Simulation summary

1. MgCd4ZnS6 in P3m1, Hg substituting for Cd (site 3 of 4), 1 in 16: DFT-LDA (remark: doubtful: it includes the strain energy of another functional's geometry) ΔE_sub 0.82 eV
2. MoSSe in P-6m2, Cl substituting for S, 1 in 8: PBE+D3(BJ) ΔE_sub 1.22 eV
3. ordered CdS0.5Se0.5 in #156, point defect As_Se (site 1 of 3), substitution level 1/9: DFT-LDA (remark: doubtful: it includes the strain energy of another functional's geometry) ΔE_sub 1.90 eV
4. CoNi3Si4 in Pm, Mn substituting for Co, under +2% of biaxial strain in the (100) plane (on the ordered crystal's own axes), 1 in 4: DFT (PBEsol) ΔE_sub 0.68 eV
5. SnSi5C6 in #8, point defect Al_Sn, substitution level 1/4: SevenNet-l3i5+D3(BJ) (machine-learned potential) ΔE_sub -2.02 eV
6. ordered Ta0.5Nb0.5Ru3 in #123, point defect Ir_Ru (next to 8 Ru and 4 Ta), substitution level 1/24: PET-OMat-S (machine-learned potential) ΔE_sub -0.82 eV
7. PbLa2TiO6 in R-3, Bi substituting for Ti, 1 in 4: DFT (PBE) ΔE_sub 7.20 eV
8. Nb2Cd3P4 (niobium cadmium phosphide) in #215, point defect Ag_Cd, substitution level 1/12: r2SCAN meta-GGA ΔE_sub -0.06 eV
9. HfPtSe4 (hafnium platinum selenide) in #164, point defect P_Se (next to 3 Pt), substitution level 1/16: DFT-LDA (remark: doubtful: it includes the strain energy of another functional's geometry) ΔE_sub 0.60 eV
10. Au in Im-3m, Cu substituting for Au, 1 in 32: DFT (PBEsol) ΔE_sub 0.02 eV
11. La3Sn intermetallic in #221, point defect Bi_Sn, substitution level 1/8: DFT (PBE) ΔE_sub -0.12 eV
12. ordered Cd0.8Zn0.2Te in #8, point defect Br_Te (site 5 of 5), substitution level 1/15: DFT (PBE) (remark: doubtful: it includes the strain energy of another functional's geometry) ΔE_sub 0.30 eV
13. Cs2PdCl4 (cesium palladium chloride) in #123, point defect In_Pd, substitution level 1/4: r2SCAN meta-GGA (remark: doubtful: it includes the strain energy of another functional's geometry) ΔE_sub -0.37 eV
14. ordered In0.5Al0.5Bi in #115, point defect Si_Al, substitution level 1/8: SevenNet-l3i5+D3(BJ) (machine-learned potential) ΔE_sub 0.50 eV
15. B6P5As in #8, point defect S_P (site 4 of 5), substitution level 1/15: PET-OMat-S (machine-learned potential) ΔE_sub 1.28 eV
16. NbSiC2 in #156, point defect W_Nb (site 1 of 2), substitution level 1/8: AM05 (remark: doubtful: it includes the strain energy of another functional's geometry) ΔE_sub 0.60 eV